Simulation summary

AgCu₂O₄ (space group C2/c), Cd_{Cu}, 1/8 substitution | r2SCAN+SOC (remark: doubtful: it includes the strain energy of another functional's geometry) | ΔE_sub: 0.34 eV
Au₁₄CuGe (space group Amm2), Ge_{Au}× (site 4 of 7), periodic cell with 32 atoms | DFT (PBEsol) | density of states within about 0.4 eV of the Fermi energy: 0.334 states/eV per atom
(010)-oriented Y₂RhSi₂ surface (space group C2/m), 6.3-Å-thick slab | WC | density of states within about 0.2 eV of the Fermi energy: 0.833 states/eV per atom
Ti₄AuZn (space group P4/mmm), Nb_{Ti} (next to 8 Ti and 4 Zn), 1/16 substitution | DFT (r2SCAN) | ΔE_sub: 0.44 eV
Ta₄SnC₂As (space group P6̄m2), W_{Ta} (site 1 of 2), 1/16 substitution | r2SCAN+SOC | ΔE_sub: 1.69 eV
ZrS₂I₂, As_{S} (site 2 of 2) in a sheet, 1/12 substitution | HISS | E_vac − E_VBM: 6.37 eV
(101)-oriented W₄Pt₅Cu surface (space group P4/mmm), 10.8-Å-thick slab | DFT (r2SCAN) | average nearest-neighbor distance ⟨d_NN⟩: 2.646 Å | film thickness measured between the outermost atomic centers: 10.13 Å | smallest interatomic separation: 2.505 Å
(001)-oriented Pd₅Al₂ surface (space group C2/c), 3.6-Å-thick slab | PET-MAD-S 1.6 (machine-learned potential) | γ_surf: 1.71 J m⁻²